Br6NaPa (C2/m) by r²SCAN+rVV10 => field gradient Vzz (Na) 0.43 ×10²¹ V/m², field gradient's asymmetry (Na) 0.73, quadrupole coupling size (Na) 1.09 MHz, highest NQR line (Na) 0.593 MHz, field gradient Vzz (Pa) 1.82 ×10²¹ V/m², field gradient's asymmetry (Pa) 0.95
CsGaO10P2U (P-1) by DFT (r2SCAN) => field gradient Vzz (Cs) -3.38 ×10²¹ V/m², field gradient's asymmetry (Cs) 0.70, quadrupole coupling size (Cs) 0.281 MHz, highest NQR line (Cs) 0.057 MHz, field gradient Vzz (Ga) -2.20 ×10²¹ V/m², field gradient's asymmetry (Ga) 0.60
Sc5Si2S2 (Cmce) by DFT (r2SCAN) => field gradient Vzz (Si) 2.65 ×10²¹ V/m², field gradient's asymmetry (Si) 0.14, field gradient Vzz (S) 1.09 ×10²¹ V/m², field gradient's asymmetry (S) 0.12, quadrupole coupling size (S) 1.83 MHz, highest NQR line (S) 0.918 MHz
MgNa2Po2 (Ibam) by r²SCAN+rVV10 => field gradient Vzz (Na) -0.55 ×10²¹ V/m², field gradient's asymmetry (Na) 0.25, quadrupole coupling size (Na) 1.38 MHz, highest NQR line (Na) 0.699 MHz, field gradient Vzz (Mg) 0.39 ×10²¹ V/m², field gradient's asymmetry (Mg) 0.40
AlB2Fe5Nb2 (P4/mbm) by DFT (r2SCAN) => field gradient Vzz (Nb) -3.92 ×10²¹ V/m², field gradient's asymmetry (Nb) 0.50, quadrupole coupling size (Nb) 30.3 MHz, highest NQR line (Nb) 4.95 MHz, field gradient Vzz (Al) 0.44 ×10²¹ V/m², field gradient's asymmetry (Al) 0.00
Al5Co2Hf2Mn (P4/mbm) by DFT (r2SCAN) => field gradient Vzz (Hf) -29.7 ×10²¹ V/m², field gradient's asymmetry (Hf) 0.46, quadrupole coupling size (Hf) 2417 MHz, highest NQR line (Hf) 506 MHz, field gradient Vzz (Mn) 1.15 ×10²¹ V/m², field gradient's asymmetry (Mn) 0.00
AlMg3Sb3 (Pnma) by DFT (r2SCAN) => field gradient Vzz (Al) 0.72 ×10²¹ V/m², field gradient's asymmetry (Al) 0.14, quadrupole coupling size (Al) 2.54 MHz, highest NQR line (Al) 0.760 MHz
As2O8PuTl (C2/m) by r²SCAN+U => field gradient Vzz (Tl) -8.50 ×10²¹ V/m², field gradient's asymmetry (Tl) 0.07, field gradient Vzz (As) -12.0 ×10²¹ V/m², field gradient's asymmetry (As) 0.25, quadrupole coupling size (As) 90.5 MHz, highest NQR line (As) 45.7 MHz
ordered Cd0.5Zn0.5O (Cmc2_1) by DFT (r2SCAN) => field gradient Vzz (Cd) 5.12 ×10²¹ V/m², field gradient's asymmetry (Cd) 0.35, field gradient Vzz (Zn) -2.18 ×10²¹ V/m², field gradient's asymmetry (Zn) 0.41, quadrupole coupling size (Zn) 6.44 MHz, highest NQR line (Zn) 1.87 MHz
C8H8Ag2N6O7S (Cc) by r²SCAN+rVV10 => field gradient Vzz (S) -23.3 ×10²¹ V/m², field gradient's asymmetry (S) 0.73, quadrupole coupling size (S) 39.1 MHz, highest NQR line (S) 21.2 MHz
MnO5PbPu (P-1) by r²SCAN+U => field gradient Vzz (Pb) -21.4 ×10²¹ V/m², field gradient's asymmetry (Pb) 0.41, field gradient Vzz (Mn) 3.14 ×10²¹ V/m², field gradient's asymmetry (Mn) 0.77, quadrupole coupling size (Mn) 25.1 MHz, highest NQR line (Mn) 6.89 MHz
Ni6GaSe2 (I4mm) by DFT (r2SCAN) => field gradient Vzz (Ga) -1.28 ×10²¹ V/m², field gradient's asymmetry (Ga) 0.01, quadrupole coupling size (Ga) 5.30 MHz, highest NQR line (Ga) 2.65 MHz